[r²SCAN+rVV10] Au8Mn (211) surface (I4/mmm, #139): surface energy = 1.38 J/m2
[r²SCAN] CaF2 (Pnma), (100) surface: surface energy = 0.74 J/m2 [experimental value: CaF2 (phase not stated): surface energy = 0.45 J/m² (78 K)]
[r²SCAN] BeCu2SiTe4 (211) surface (I-42m, #121): surface energy = 0.41 J/m2
[GGA-PBEsol] BiAgPd3 (101) surface (P21/m, #11): surface energy = 1.16 J/m2
[r²SCAN+U] scheelite-type lithium gadolinium molybdate (112) surface (I-4, #82): surface energy = 0.57 J/m2
[r²SCAN] SnMgSr (100) surface (Pnma, #62): surface energy = 0.72 J/m2
[r²SCAN] InCd2AgS4 (001) surface (Cm, #8): surface energy = 0.41 J/m2
[r²SCAN] InOF (indium oxyfluoride) (Fddd, #70), (100) facet: surface energy = 1.14 J/m2